Simulation summary

Sr3LaO4 (No. 194) by DFT-r2SCAN → density 5.59 g/cm3, energy relative to the most stable decomposition products 38 meV atom⁻¹
thiogallate-type cadmium aluminum sulfide by DFT-HSE06 → calculated min. direct gap 4.09 eV; vs experiment: band gap 4.2 eV (tetragonal, approximate)